Computed values

Al7Ca4Sr3 [R-3m] | r2SCAN | volume: 27.9 Å³/atom
Na3P4Ru4 [I4/mmm] | r2SCAN | volume: 16.5 Å³/atom